When zinc-blende PoZn is calculated with HSE06+D3, the computed band gap is 0.6 eV.
When Be3Li2S4 (space group #115) is calculated with HSE, the computed band gap is 3.5 eV.
When AlITe (space group #59) is calculated with HSE, the computed band gap is 1.2 eV.
When SrO (Fm-3m) is measured, the band gap is 5.8 eV. When rock-salt SrO (space group Fm-3m) is calculated with evGW0, the computed band gap is 5.9 eV.
When CaF8Nd8S9 (space group #139) is calculated with r²SCAN (remark: 4f levels left out), the computed band gap is 1.0 eV.
We ran r²SCAN on PbPd2Sm (space group #225) (remark: 4f levels left out) and found that its computed band gap is 0.0 eV.
We ran r²SCAN on TmNi4B (space group P6/mmm) (remark: 4f levels left out) and found that its computed band gap is 0.0 eV.